At the PBEsol at r²SCAN's lattice level, the S_N-Sc_Ga complex in wurtzite GaN (charge state +1, C_3v symmetry) shows an interatomic distance d_S–Ga from the defect S, averaged over 3 adjacent Ga atoms of 2.250 Å.